First-principles data

r2SCAN meta-GGA predicts that H at an interstitial site in a-SnO2 (model 2 (156 atoms/cell)) (remark: a learned potential made the glass; not checked against measurements) has a site-averaged energy over all O sites above the lowest-energy form found, q = +1 of 1.12 eV and a standard deviation of the energy over all O sites, charge +1 of 0.46 eV.